DFT results

PdZn3N in Pm-3m, No. 221 by DFT-PBEsol => electronic DOS in a window of about ±0.2 eV centered on the Fermi energy 0.377 states/eV per atom, modulus of rigidity (Hill average) 31.64 GPa, Hill-averaged Young's modulus 87.92 GPa, elastic tensor component C11 168.0 GPa, elastic tensor component C12 115.0 GPa, elastic tensor component C44 35.61 GPa
PtPdNi2Si2 in P4mm, No. 99 by DFT-PBEsol => electronic DOS in a window of about ±0.2 eV centered on the Fermi energy 0.151 states/eV per atom, modulus of rigidity (Hill average) 74.90 GPa, Hill-averaged Young's modulus 202.0 GPa, elastic tensor component C11 278.4 GPa, elastic tensor component C12 198.0 GPa, elastic tensor component C13 168.5 GPa
TiTaCoAl5 in P4/mmm, No. 123 by AM05 (remark: not the ground state) => electronic DOS in a window of about ±0.2 eV centered on the Fermi energy 0.837 states/eV per atom, spin polarization near the Fermi level -9.38 %, largest local magnetic moment (spin contribution) 1.205 μ_B
YRuIr in Imma, No. 74, (001) plane strained biaxially by +3%, remaining dimensions unchanged by DFT (LDA) => electronic DOS in a window of about ±0.2 eV centered on the Fermi energy 1.062 states/eV per atom
Ta3Pd in Pm-3n, No. 223 by WC => electronic DOS in a window of about ±0.2 eV centered on the Fermi energy 1.030 states/eV per atom
NbNi2 in Immm by DFT (LDA) => electronic DOS in a window of about ±0.2 eV centered on the Fermi energy 0.723 states/eV per atom, Fermi-surface average of vF 3.947 10⁵ m/s
Li2Si in R-3m, No. 166 by r2SCAN+rVV10 => electronic DOS in a window of about ±0.2 eV centered on the Fermi energy 0.169 states/eV per atom
BaCaZnCd in F-43m, No. 216 by DFT-PBEsol => electronic DOS in a window of about ±0.2 eV centered on the Fermi energy 0.774 states/eV per atom, Fermi-surface average of vF 4.036 10⁵ m/s, modulus of rigidity (Hill average) 14.41 GPa, Hill-averaged Young's modulus 37.10 GPa, elastic tensor component C11 44.04 GPa, elastic tensor component C12 21.55 GPa
SnTe2 in P6_3/mmc, No. 194 by DFT (LDA) => electronic DOS in a window of about ±0.2 eV centered on the Fermi energy 0.593 states/eV per atom
CaPt3Cu2 in P6/mmm by DFT-HSE06 (remark: doubtful) => electronic DOS in a window of about ±0.2 eV centered on the Fermi energy 0.251 states/eV per atom
RhAl3 in Pm-3n, No. 223 by DFT-r2SCAN => electronic DOS in a window of about ±0.2 eV centered on the Fermi energy 0.155 states/eV per atom, modulus of rigidity (Hill average) 98.38 GPa, Hill-averaged Young's modulus 242.6 GPa, elastic tensor component C11 308.1 GPa, elastic tensor component C12 73.01 GPa, elastic tensor component C44 87.33 GPa
ZrRuCoAl in F-43m by PBEsol+SOC => electronic DOS in a window of about ±0.2 eV centered on the Fermi energy 0.164 states/eV per atom
ZrCuIn in P6_3/mmc, No. 194 by DFT-HSE06 => electronic DOS in a window of about ±0.2 eV centered on the Fermi energy 0.238 states/eV per atom
La3Sb2Te in P-3m1, No. 164 by DFT-PBEsol => electronic DOS in a window of about ±0.2 eV centered on the Fermi energy 0.375 states/eV per atom, modulus of rigidity (Hill average) 31.15 GPa, Hill-averaged Young's modulus 79.40 GPa, elastic tensor component C11 99.52 GPa, elastic tensor component C12 30.74 GPa, elastic tensor component C13 46.94 GPa
Hf2ZnGa in Fm-3m, No. 225 by vdW-DF3-opt2 => electronic DOS in a window of about ±0.2 eV centered on the Fermi energy 0.855 states/eV per atom, Fermi-surface average of vF 3.723 10⁵ m/s
La2NiZn in Amm2, No. 38, +1.5% biaxial strain parallel to (001) by DFT-HSE06 => electronic DOS in a window of about ±0.2 eV centered on the Fermi energy 0.736 states/eV per atom, Fermi-surface average of vF 2.611 10⁵ m/s, strain energy Es 2.253 meV/atom, mean biaxial stress (tension positive) 0.852 GPa
ZrTiPd in P4/nmm, +1.6% biaxial strain in the (001) plane, other dimensions held by PBEsol+SOC => electronic DOS in a window of about ±0.2 eV centered on the Fermi energy 0.870 states/eV per atom
Zr3WSi2 in Fmm2, No. 42 by TM => electronic DOS in a window of about ±0.2 eV centered on the Fermi energy 0.595 states/eV per atom
V4AuC2P in P-6m2, No. 187, using the Ta4AuC2P cell parameters by DFT-r2SCAN => electronic DOS in a window of about ±0.2 eV centered on the Fermi energy 0.719 states/eV per atom
Co2ZrGe2 in I4/mmm, -0.8% biaxial strain in the (110) plane by r2SCAN-L => electronic DOS in a window of about ±0.2 eV centered on the Fermi energy 0.614 states/eV per atom
Zn3GaO4 in I-42m by DFT-HSE06 => electronic DOS in a window of about ±0.2 eV centered on the Fermi energy 0.086 states/eV per atom
HfZr2NbN4 in P3m1, No. 156 by DFT-r2SCAN => electronic DOS in a window of about ±0.2 eV centered on the Fermi energy 0.362 states/eV per atom
YO in P6_3/mmc, No. 194 by LAK => electronic DOS in a window of about ±0.2 eV centered on the Fermi energy 0.332 states/eV per atom
Zr2B in R3m, No. 160 by HSE12s => electronic DOS in a window of about ±0.2 eV centered on the Fermi energy 0.483 states/eV per atom